We ran rev-vdW-DF2 on 4L WS<sub>2</sub> (AbA/BcB/AbA/BcB) (site letters run upward through the stack, cations lowercase and anions uppercase) (remark: not checked against measurements) and found that its E<sub>v</sub> vs. top-surface vacuum level is -5.408 eV and its conduction band minimum relative to the top vacuum level is -4.279 eV.

When an In atom (bonded to 5 O; 3.20 Å from the defect) at an O vacancy (charge 0; the missing O was bonded to 2 Ga and 1 Zn; nearest metals In at 2.1 Å, Zn at 2.1 Å, Ga at 2.2 Å, Ga at 2.9 Å and In at 3.2 Å) in amorphous InGaZnO<sub>4</sub> is calculated with r2SCAN (remark: such values missed their lab check, which had only other elements; a learned potential made the glass), the C_Q(¹¹⁵In) is 155 MHz and the quadrupole asymmetry parameter η is 0.68.

We ran r2SCAN ΔSCF on r2SCAN+rVV10 geometries on a C atom (bonded to 3 H and Si; one of 2 alike) of intact adsorbed SiMe2Cl2 on clean (100) surface of silicon with p(2×2) ordering of buckled dimers (areal coverage of 0.85 per square nanometer) (remark: not checked against measurements; at best metastable, as a reacted form is lower) and found that its core-level C 1s binding-energy shift (relative to C bonded to 3 H and Si in gaseous SiMe2Cl2) is -0.64 eV, its initial-state part of the C 1s shift (relative to C bonded to 3 H and Si in gaseous SiMe2Cl2) is 0.88 eV and its final-state (screening) part of the C 1s shift (relative to C bonded to 3 H and Si in gaseous SiMe2Cl2) is -1.52 eV.

We ran PBEsol on r2SCAN+rVV10 geometries on a freestanding ZrO<sub>2</sub> membrane with (112) faces and 8 cation layers, derived from the tetragonal P42/nmc polymorph (hkl in the 3.6 × 3.6 × 5.2 Å cell setting, 1 H<sub>2</sub>O/37 Å² adsorbed on each face) (remark: not checked against measurements) and found that its bulk energy of the parent phase with respect to monoclinic P21/c bulk is 78.7 meV per cation.

We ran optB88-vdW//r2SCAN+rVV10 on the reaction O-H* + MoO2Cl2 → O-MoO2Cl* + HCl at a full inhibitor layer of trimethoxy(propyl)silane (bound by Si(nPr)(OMe)3 + H* → SiC5H13O2* + CH4O; 2.8 per nm²) on OH-terminated amorphous SiO<sub>2</sub> (4.1 OH nm⁻²) (A = 1.45 nm² per cell) (remark: not checked against measurements; one patch of a glass that a learned potential made; the slab has a lower form) and found that its apparent activation energy relative to the separated reactants is 0.95 eV, its activation barrier from the adsorbed state is 1.46 eV, its reaction energy from the separated reactants to the adsorbed products is 0.90 eV and its reaction energy from the separated reactants to the separated products is 0.59 eV.

When polar Pca2₁ HfO<sub>2</sub> with cation-site fractions of 6.25% La and 3.12% Mo (fully relaxed, one Hf<sub>29</sub>La<sub>2</sub>MoO<sub>64</sub> SQS, uniform switching through the tetragonal P4_2/nmc structure) is calculated with r2SCAN+rVV10, the transition-state volume per cation is 33.95 Å3 and the calculated energy gap (at the transition state) is 2.44 eV.

When gaseous FeI(CO)4 (name: tetracarbonyliodoiron) is calculated with binary-encounter-Bethe (BEB) theory on Hartree-Fock orbitals with an ωB97M-V threshold (remark: not checked against measurements; Hartree-Fock's electronic state may differ from DFT's), the 70 eV total electron ionisation (EI) cross-section is 16.9 Å², the 100 eV total electron ionisation (EI) cross-section is 17.0 Å², the 200 eV total electron ionisation (EI) cross-section is 14.4 Å², the 500 eV total electron ionisation (EI) cross-section is 8.99 Å² and the 1000 eV total electron ionisation (EI) cross-section is 5.61 Å².

When N on O's site in a stack of amorphous HfO<sub>2</sub> between TiN(001) electrodes (within the amorphous HfO<sub>2</sub> layer, d = 8.6 Å from the electrode's outermost plane, interface 1, 3 Hf neighbours, 8.6×10¹³ cm^-2) is calculated with LAK (remark: one site in one model), the charge state adopted at the electrode's Fermi energy is -1 e, the Bader electron transfer from the defect to the electrode is -0.45 and the net Bader charge of the N atom is -1.77 e.

We ran RPBE//r2SCAN+rVV10 on the ligand transfer F* + AlCl(CH3)2 → CH3* + AlFCl(CH3), which hands CH3 to a top Al atom (originally bonded to 5 F) on amorphous AlF<sub>3</sub> (surface area of 1.39 nm² per cell) (remark: not checked against measurements; one site of one small amorphous model) and found that its initial-state adsorption energy E<sub>ads</sub> (negative values indicate binding) is -1.05 eV, its reaction energy from the separated reactants to the separated products is -0.09 eV, its energy of reaction from the isolated reactants to the adsorbed products, without desorption is -0.86 eV and its desorption energy of the gaseous reaction product is 0.77 eV.

When the reaction H2* → 2 H* on Ru(0001) precovered with 1.3 chd per nm² (1.59 nm² cell, chd: 1,3-cyclohexadiene) is calculated with r2SCAN+rVV10//rev-vdW-DF2 (remark: the same calculation in rev-vdW-DF2 missed its lab check on clean surfaces' barriers; the search may have missed a lower arrangement of the layer), the barrier height from the adsorbed reactant to the transition state is 0.18 eV, the E<sub>a</sub> of the reverse step, with the products adsorbed apart as the reference is 0.93 eV and the E<sub>a</sub>,app (from the gas-phase reactant) is -0.47 eV.

We ran PBE0-D3(BJ)/SMD//B3LYP-D4 on aqueous Si-N bond rupture in the Si(OSiH<sub>3</sub>)<sub>2</sub>(OH)-NHSiH<sub>3</sub> cluster model of Si oxynitride with F⁻ as the etching species (associative attack at 1 molar etchant, with 3 more water molecules included explicitly) (remark: this method missed its lab check; ωB97M-V's Si-N barriers are far below those from measured etch rates) and found that its effective activation Gibbs energy at 25 °C (maximum rise above the lowest preceding minimum, reactants included) is 64.3 kJ/mol and its log10 of the Eyring rate constant per bond (s⁻¹) at 25 °C and 1 M etchant is 1.5.

We ran LAK on r2SCAN geometries on Cd-substituted InP (F-43m, 3.7% Cd occupancy on the In site, 7.3×10²⁰ cm⁻³) (periodically repeated neutral impurity, at the pure host's r2SCAN+rVV10 lattice constants, SOC not included) (remark: not checked against measurements) and found that its valence band maximum relative to the Fermi level in the undoped crystal with the same hole density and a uniform neutralising background is 0.184 eV.

We ran PBEsol ΔSCF on HSE06 geometries on a Si atom (bonded to 3 O at 1.70 to 1.74 Å; 1.7 Å from the defect's centre; 1.7 Å into the amorphous SiO2 from the interface) at an O vacancy (charge -1; spin moment 1 μB; 2.7 Å into the amorphous SiO2 from the interface) in a stack of SiO<sub>2</sub>/Si<sub>3</sub>N<sub>4</sub> (remark: atoms' shifts narrowly missed their lab check; one small model of the interface; the frozen core made Si's shifts 12% too large in test molecules) and found that its Si 2p binding-energy shift excluding final-state screening, vs. the same atom with no defect is -2.08 eV and its Si 2p chemical shift due to final-state effects, relative to the same atom in the defect-free system is -0.98 eV.

We ran a collision-limit estimate on ωB97M(2)//PBE0-D3(BJ) with Lindemann falloff on the gas-phase reaction Al(CH3)BrCl → AlBrCl + CH3 (remark: not checked against measurements) and found that its upper-limit log10 k (k in s⁻¹) at 300 °C with 100 Pa of N<sub>2</sub> as bath gas is -14.4.

We ran B2GP-PLYP-D3(BJ)//ωB97X-D3(BJ) on gaseous OsCl3⁺ (triplet, cation of: osmium trichloride) and found that its relative electronic energy of the quintet state (triplet = 0) is 0.59 eV.

When a substitutional tungsten atom in α-cobalt metal is calculated with RPBE (remark: this method missed its lab check), the change in defect formation energy at -1.5% volumetric strain under hydrostatic deformation is 68 meV, the change in defect formation energy at +1.5% volumetric strain under hydrostatic deformation is -65 meV, the formation energy shift under -2% in-plane biaxial strain on (001) is 168 meV, the formation energy shift under +2% in-plane biaxial strain on (001) is -150 meV, the ΔE^f (σ ∥ [100], ε = -1%) is 24 meV and the ΔE^f (σ ∥ [100], ε = +1%) is -21 meV.